Simulation summary

- non-crystalline HfO₂ layer over a non-crystalline In₃GaZn₂O₈ underlayer, O atom (bonded to 3 Hf at 1.99 to 2.61 Å and 1 Ag at 2.35 Å; bonded to the added Ag; 1.2 Å into the amorphous HfO2 from the interface) at interstitial Ag (charge +1; 0.5 Å into the amorphous In3GaZn2O8 from the interface) in a stack: PBEsol ΔSCF on HSE06 geometries (remark: atoms' shifts narrowly missed their lab check; one small model of the interface; includes a wider rearrangement of the stack; atoms move off their sites) O 1s chemical shift relative to the same atom in the absence of the defect 0.31 eV, ΔEB^initial(O 1s) vs. the same atom without the defect 0.43 eV, contribution of final-state screening to the oxygen 1s XPS shift compared with the same atom without the defect -0.12 eV
- nitrided SiO₂ layer on (001)-oriented Si, O atom (bonded to 2 Si at 1.62 to 1.65 Å with an angle of 153°; 3.1 Å from the defect's centre; 0.9 Å into the amorphous SiO2 from the interface) at an N dangling bond (backed by two Si) with S in place of the N (charge 0; 2.1 Å into the amorphous SiO2 from the interface) in a stack: HSE06 ΔSCF (remark: atoms' shifts narrowly missed their lab check; one small model of the interface) O 1s chemical shift relative to the same atom in the absence of the defect 0.13 eV
- non-crystalline InGaZnO₄, O atom (of a hydroxyl; neighbours Ga at 1.95 Å (which has 4 O), In at 2.31 Å (5 O), In at 2.37 Å (5 O); H at 0.983 Å; 0.98 Å from the defect) at interstitial H (charge +1; as a hydroxyl; nearest metals Ga at 2.4 Å, Ga at 2.6 Å, In at 2.7 Å, In at 2.8 Å and In at 2.8 Å): HSE06 ΔSCF on r²SCAN geometries (remark: a learned potential made the glass; without the cell's charged background, about 0.2 eV higher per unit of positive charge) O 1s chemical shift in binding energy, referenced to the average of all O sites in the defect-free film 1.97 eV
- amorphous SiO₂ on an amorphous InGaZnO₄ substrate (structural model 2), O atom (bonded to 1 H at 0.97 Å, 2 Zn at 1.99 to 2.02 Å and 1 In at 2.28 Å; bonded to the added H; 1.0 Å into the amorphous InGaZnO4 from the interface) at interstitial H (charge +1; 0.1 Å into the amorphous InGaZnO4 from the interface) in a stack: PBEsol ΔSCF on HSE06 geometries (remark: atoms' shifts narrowly missed their lab check; one small model of the interface) O 1s chemical shift relative to the same atom in the absence of the defect 2.89 eV, ΔEB^initial(O 1s) vs. the same atom without the defect 2.19 eV, contribution of final-state screening to the oxygen 1s XPS shift compared with the same atom without the defect 0.70 eV
- Al₂SiO₅ film on the GaN(0001) substrate, O atom (bonded to 1 Si at 1.59 Å and 1 Ga at 1.84 Å with an angle of 145°; 1.0 Å into the amorphous Al2SiO5 from the interface at the Ga face (0001) of GaN) in a stack: PBEsol ΔSCF on HSE06 geometries (remark: atoms' shifts narrowly missed their lab check; one small model of the interface) ΔBE(O 1s) vs. the amorphous Al₂SiO₅ interior mean -1.17 eV, initial-state contribution to the O 1s core-level shift relative to the mean line inside the amorphous Al₂SiO₅ -0.61 eV, final-state (relaxation) component of the O 1s chemical shift referenced to the mean peak position inside the amorphous Al₂SiO₅ -0.56 eV
- monoclinic HfO₂(010) sandwiched between TiN(001) electrodes with an excess of 3.7 O atoms/nm², O atom (bonded to 1 Ti at 1.70 Å and 1 Mg at 1.96 Å with an angle of 127°; bonded to the added Mg; 2.0 Å into the monoclinic HfO2(010) from the electrode's outer plane) at Mg on Hf's site (3.2 Å into the monoclinic HfO2(010) from the electrode's outer plane) in a stack: r²SCAN ΔSCF (remark: atoms' shifts narrowly missed their lab check; one small model of the interface; the shift's zero is unsure by a few tenths of an eV) O 1s binding energy shift referenced to the average in defect-free monoclinic HfO₂(010) at 3–5.5 Å from the metal -1.47 eV
- In-Ga-Zn oxide (amorphous, 1:1:4 metal atomic ratio), O atom (neighbours Zn at 1.87 Å (which has 4 O), Zn at 1.94 Å (5 O), Zn at 2.03 Å (6 O), Ga at 2.04 Å (5 O)), sample 3, generated by quenching, no defect introduced: HSE06 ΔSCF on r²SCAN geometries (remark: not checked against measurements; a learned potential made the glass) O 1s chemical shift in binding energy, referenced to the average of all O sites in the defect-free film -0.42 eV
- β-Si₃N₄ (0001) facet functionalized with NH₂ at 6.0/nm² and NH at 6.0/nm², O atom (in C5MoO5; bonded to C; 2.7 Å above the adsorbate-free surface's top heavy atom; one of 4 alike) of the adsorbed product of the step Mo(CO)6 → Mo(CO)5* + CO, θ = 0.67 nm⁻²: r²SCAN ΔSCF on r²SCAN+rVV10 geometries (remark: not checked against measurements; the product may have lower forms) core-level O 1s binding-energy shift (relative to O bonded to C in gaseous hexacarbonylmolybdenum) -2.49 eV, initial-state part of the O 1s shift (relative to O bonded to C in gaseous hexacarbonylmolybdenum) -1.56 eV, final-state (screening) part of the O 1s shift (relative to O bonded to C in gaseous hexacarbonylmolybdenum) -0.93 eV
- amorphous In-Zn oxide (In:Zn = 1:3), O atom (neighbours Zn at 2.02 Å (which has 4 O), Zn at 2.03 Å (4 O), Zn at 2.08 Å (4 O), In at 2.17 Å (6 O)), defect-free, quenched sample 4: LAK ΔSCF on r²SCAN geometries (remark: not checked against measurements; a learned potential made the glass) O 1s chemical shift in binding energy, referenced to the average of all O sites in the defect-free film 0.28 eV
- bare TiN (100) substrate, O atom (bonded to Ti of the surface) of the adsorbed product of the step RuO4 → RuO3* + O*, θ = 0.86 nm⁻²: r²SCAN ΔSCF on r²SCAN+rVV10 geometries (remark: not checked against measurements; may be in another magnetic state; the product may have lower forms) O 1s BE shift (after adding the work function of the surface without adsorbates, reference: O attached to Ru in RuO₄ vapor) -8.03 eV, O 1s BE shift, initial-state part (adsorbate-free surface WF added, reference: O bonded to Ru in gas-phase RuO₄) -5.39 eV, final-state contribution to the O 1s core-level shift relative to O bonded to Ru in gas-phase RuO₄, with the work function of the adsorbate-free surface added -2.64 eV
- amorphous Al2O3 with 7.2 OH per nm², O atom (bonded to C, and to Al of the surface; accepting an H bond from O) of intact adsorbed acetylacetone (enol), coverage 0.90 per nm²: r²SCAN ΔSCF on r²SCAN+rVV10 geometries (remark: not checked against measurements; one small patch, and a learned potential made the glass; the surface is metastable, as it has a lower form) O 1s core-level shift vs. C-bonded O in gaseous Hacac 0.74 eV, initial-state part of the O 1s shift (relative to O bonded to C in gaseous Hacac) 1.58 eV, final-state (screening) part of the O 1s shift (relative to O bonded to C in gaseous Hacac) -0.84 eV
- amorphous In-Ga oxide (In:Ga = 1:5), O atom (neighbours Ga at 1.84 Å (which has 5 O), Ga at 1.88 Å (5 O), Ga at 1.95 Å (4 O); 2.47 Å from the defect) at an O vacancy holding one H (charge -1; as H on metal; the missing O was bonded to 3 Ga; nearest metals Ga at 2.1 Å, Ga at 2.2 Å, Ga at 2.3 Å, Ga at 3.1 Å and Ga at 3.7 Å): HSE06 ΔSCF on r²SCAN geometries (remark: not checked against measurements; a learned potential made the glass; metals trap two of the electrons, and in HSE06 such forms are almost never as stable as charge +1; includes a lasting rearrangement of the glass; without the cell's charged background, about 0.2 eV higher per unit of positive charge) O 1s chemical shift in binding energy, referenced to the average of all O sites in the defect-free film -0.03 eV